DFT results

formula & space group & case & theory & remark & result \\
\hline
Zr(Ge$_{1-x}$Si$_x$)$_2$ (x = 0.25) & Cmcm, no. 63 & random substitutional alloy & r2SCAN & - & volume 17.9 Å³ per atom \\
alpha-quartz GeO2 & P3121 & Hf on Ge's site next to Y on Ge's site & HSE06 & Hf_Ge–Y_Ge(0) is lower with its parts further apart; Y_Ge can rearrange into a lower defect & association energy (positive means attraction) for neutral pair from neutral constituents 0.20 eV \\
PuTe$_3$ & Cmcm, no. 63 & - & r2SCAN+rVV10 & - & closest Te–Te contact distance 3.08 Å; Pu–Te nearest-neighbor distance 3.20 Å \\
Sr2SnO4 & P42/ncm & neutral Sr vacancy, Sr-rich & r2SCAN & - & defect formation enthalpy ΔH$_f$ 9.34 eV \\
YAg2In & Fm-3m & (100) surface, ending in 2 Ag over YIn & r2SCAN & - & work function φ 4.08 eV \\
thiospinel FeRh$_2$S$_4$ (111) & - & terminated by a half layer of Rh over S & r2SCAN & - & surface energy 1.18 J m-2 \\
CaMnIrGe2 & I-4m2 & (101) surface, ending in half a plane of Ca over Ir & r2SCAN & - & work function φ 3.08 eV \\
LaB$_3$O$_6$ (lanthanum metaborate) & C2/c, no. 15 & (010) surface, terminated by 2 B over 2 O & r2SCAN & - & B surface-atom displacement along the outward normal, referenced to the slab center -0.40 Å \\
AgAl3As2Te2 & P-4m2 & Ni on Al's site, site 1d at 0 0 0.5 & r2SCAN+rVV10 with HSE06 band edges & further charges may be stable & no. of unpaired e⁻ (charge -1) 2; no. of unpaired e⁻ (charge -2) 1 \\
RhIn2 & P4/mmm & neutral Rh vacancy, Rh-rich & r2SCAN & - & formation energy without structural relaxation 1.43 eV; variation of the total magnetic moment 0.0 μB \\
Ba2AuGa & R3m & - & r2SCAN+rVV10 & - & layer height h from lowest to highest nucleus 4.02 Å; layer strain upon isolation from the bulk 1.4 %; layer-to-layer distance in the crystal 8.62 Å; minimum interlayer atom–atom distance 5.14 Å \\
SrGeO$_3$ (strontium metagermanate) & P-1, no. 2 & $\mathrm{V_{Ge}}$ center, 2i Wyckoff site with reduced coordinates (0.25, 0.79, 0.71) & HSE06 & - & (0/2+) level relative to the valence band maximum 1.46 eV; (0/2+) level's depth below the conduction band minimum 3.79 eV; (-/0) level relative to the valence band maximum 2.38 eV; (-/0) level's depth below the conduction band minimum 2.87 eV; (4-/3-) level relative to the valence band maximum 4.21 eV; (4-/3-) level's depth below the conduction band minimum 1.04 eV \\